Simulation summary

According to r2SCAN meta-GGA, a Ga atom (bonded to 4 O; 3.48 Å from the defect) at interstitial H (charge +1; as a hydroxyl; nearest metals Zn at 2.4 Å, Zn at 2.5 Å, In at 2.7 Å, Ga at 3.5 Å and In at 3.6 Å) in amorphous InGaZnO4 of low density (5.24 g/cm³) (remark: such values missed their lab check; a learned potential made the glass) has a ⁷¹Ga NMR quadrupolar coupling parameter C_Q of 21.5 MHz and an EFG tensor asymmetry of 0.73.